crystal & space group & method & result \\
\hline
Na$_{2}$In$_{2}$(HPO$_{4}$)$_{4}$·H$_{2}$O & P$\bar{1}$, No. 2 & r²SCAN & nearest-neighbour H–O distance 0.96 Å; nearest-neighbour P–O distance 1.51 Å; nearest-neighbour In–O distance 2.10 Å; nearest-neighbour Na–O distance 2.32 Å \\
AgMg$_{2}$WO$_{6}$ & P2$_{1}$/c, No. 14 & r²SCAN & DOS effective mass m$_{d}$* of the conduction band 6.6 m_e; N$_{C}$ (300 K) 4.3e+20 cm⁻³; spacing of the two lowest conduction bands in the spin channel of the CBM 0.00 eV; m$_{h}$* 6.5 m_e; hole DOS effective mass 13 m_e; effective density of states at the valence band edge at 300 K 1.2e+21 cm⁻³ \\